Simulation summary

zircon (ZrSiO$_4$), pair made of an Y atom occupying a Zr lattice site and an Y atom occupying a Zr lattice site, charge -1, spin 1/2, about Cs symmetry, nucleus: O with 1 Si at 1.62 Å, 1 Zr at 2.11 Å and 1 Y at 2.39 Å, 2.85 Å from the atom with the most spin, mean of 2 alike / HSE06 hybrid DFT / ¹⁷O A$_{iso}$: -2.92 MHz / ¹⁷O anisotropic hfi parameter (A∥ − a)/2: -4.20 MHz / quadrupolar coupling constant χ of oxygen-17: -3.22 MHz / η$_{EFG}$: 0.10 / spin density integrated over the atom's Voronoi cell: 0.022 electrons / N$_s$↑ − N$_s$↓ in the atom's PAW sphere: 0.001 electrons
beta-Ga2O3 in C2/m, Ge on Ga's site next to interstitial O, charge 0, spin 1/2, on the Ga site with 4 O at a mean 1.84 Å, about C1 symmetry, nucleus: O with 1 Ge at 1.80 Å and 2 Ga at 1.92 to 1.94 Å, 2.47 Å from the atom with the most spin / HSE06 hybrid DFT (remark: this charge is never the stable one) / ¹⁷O A$_{iso}$: -9.79 MHz / ¹⁷O anisotropic hfi parameter (A∥ − a)/2: -5.18 MHz / quadrupolar coupling constant χ of oxygen-17: 6.46 MHz / η$_{EFG}$: 0.56 / spin density integrated over the atom's Voronoi cell: 0.026 electrons / N$_s$↑ − N$_s$↓ in the atom's PAW sphere: 0.001 electrons